Computed values

| formula | space group | system | theory | remark | result |
|---|---|---|---|---|---|
| BaAuSbSe3 | P2_1/m, no. 11 | P replacing Sb, 1 out of 4 | rMS-RPBEl | - | density of states N(E) averaged over approximately E_F ± 0.4 eV 0.106 states/eV per atom |
| Sc2Co2Zn | - | film, in (100) orientation,, thickness t ≈ 10 Å (ordered-cell indices), Mn substitution at the outermost Co sites | HSE | - | calculated band-gap energy 0.00 eV |
| Ga5P2As3 | Imm2, no. 44 | - | GGA-PBEsol | - | ΔH_f -0.35 eV/atom |
| Ti2NbMoC4 | R-3m, no. 166 | - | DFT-LDA | doubtful: it includes the strain energy of another functional's geometry | ΔH_f -0.70 eV/atom |